AgNb5 [Cmmm], +1.5% uniaxial deformation along [100] | r2SCAN | longest Nb–X distance (X = first-shell neighbor): 3.355 angstrom | mean lateral strain ε_lat: -0.473 %